Simulation summary

IrNaS₂ (R3̄m), Sb-on-S substitution, 1 in 26 by r²SCAN -> lattice constant a 3.664 Å, lattice constant c 18.61 Å, mean distance from the doped site to its 3 nearest neighbours 2.563 Å, change in volume per atom 1.607 %
Ti3MnCr4 (Im-3m) by LDA -> density of states within about 0.4 eV of the Fermi level 1.366 states/eV per atom
Ag₃Al₇ (C2/m), (110) surface, 11.5 Å film by r²SCAN -> mean distance to the nearest neighbour 2.738 Å, distance between the film's outermost nuclei 10.56 Å, shortest distance between two atoms 2.691 Å
URe2 (P63/mmc) by PBEsol -> lattice constant a 5.473 Å, lattice constant c 8.122 Å, density 19.24 g/cm³, mean distance to the nearest neighbour 2.615 Å, mean distance from U to its nearest neighbour 2.646 Å [lab value: a = 5.433, c = 8.561 Å (MgZn2 type, high-temperature form)]
B₂Fe₅ (Cmmm), (100) surface, 4.3 Å film by HSE06 (remark: doubtful: it includes the strain energy of another functional's geometry) -> surface energy 2.62 J/m²
MgNSc₂ (P6₃/mmc), (112̄0) surface, 4.8 Å film by r2SCAN+D3(BJ)-ATM -> work function 3.23 eV
In2TiF6 (C2/m), S substituting for F (site 1 of 2), 1 in 18 by HSE06 (remark: doubtful: a hybrid seldom loses a moment, so this one has probably kept a false state from its start) -> calculated widest gap near the Fermi level 1.276 eV, calculated gap between filled and empty levels 0.000 eV, net spin moment of the cell 0.000 μB, largest spin moment on one atom 0.000 μB
AuCaSnY (F4̄3m), (110) surface, 7.8 Å film by r2SCAN+SOC (remark: doubtful: it includes the strain energy of another functional's geometry) -> surface energy 0.74 J/m²
Al₂Co₃Si (P4/mmm), (110) surface, 5.9 Å film by r²SCAN -> mean distance to the nearest neighbour 2.380 Å, distance between the film's outermost nuclei 4.112 Å, shortest distance between two atoms 2.284 Å
Zr4WZn3 (P4/mmm), (110) surface, 7.1 Å film by HSE06 (remark: doubtful: it includes the strain energy of another functional's geometry) -> surface energy 1.97 J/m²
TaWGe2Si2 (P4/mmm) by LDA (remark: doubtful: it includes the strain energy of another functional's geometry) -> energy of formation -0.30 eV per atom
Ga2Al3P3Sb2 (Imm2) by PBEsol -> longitudinal speed of sound in a polycrystal 5.550 km/s, transverse speed of sound in a polycrystal 3.150 km/s, elastic Debye temperature 364.5 K
AlAs₃B₃P (Pm) by r²SCAN -> volume 15.4 Å³ per atom
Au₂La₃Mg₃Pd (P6̄2m), (101̄0) surface, 20.1 Å film by HSE06 -> density of states within about 0.2 eV of the Fermi level 0.716 states/eV per atom
ordered WGe₀.₂Si₁.₈ (I4mm) by r²SCAN -> energy of formation -0.26 eV per atom
SrGeF (R-3m), (11-20) surface, 6.1 Å film by WC (remark: doubtful) -> work function 2.63 eV
Ag₇Sn₃ (C2/m) by HSE06 -> calculated band gap 0.00 eV
Ga₂Mn₆Sn₄Y (P6/mmm), Pb-on-Sn substitution (8-fold site), 1 in 12 by SevenNet-l3i5 (machine-learned potential) -> substitution energy 0.88 eV
ordered Ga₀.₅In₀.₅As (Pmc2₁) by optB88-vdW (remark: doubtful: it includes the strain energy of another functional's geometry) -> energy of formation -0.27 eV per atom
Rh4Co (C2/m), (100) surface, 11.4 Å film by PBEsol -> density of states within about 0.2 eV of the Fermi level 1.560 states/eV per atom, spin polarisation near the Fermi level -8.85 %, largest spin moment on one atom 1.767 μB
InPt₂SbSr (P2₁/m), (010) surface, 4.5 Å film by PBEsol -> work function 3.23 eV
PPb₃Zr₅ (P6₃/mcm), O-on-P substitution, 1 in 4 by MS1 (remark: doubtful: it includes the strain energy of another functional's geometry) -> substitution energy -1.54 eV
In₃N₆Sc₂Y (Pmm2), neutral vacancy on the In sublattice (site 3 of 3), 24-atom cell, from the pure elements by LDA (remark: doubtful: it includes the strain energy of another functional's geometry) -> defect formation energy 4.40 eV
ordered Al₀.₅Ga₀.₅P₀.₅Sb₀.₅ (Pm) by vdW-DF2 -> shear modulus (Hill average) 32.64 GPa, Young's modulus (Hill average) 79.76 GPa, highest zone-centre vibration of the computed cell 381.9 cm⁻¹, energy of mixing from Ga2PSb and Al2PSb in the Pmn21 structure 2.682 meV/atom, Poisson's ratio (Hill average) 0.222, Vickers hardness (empirical estimate) 4.929 GPa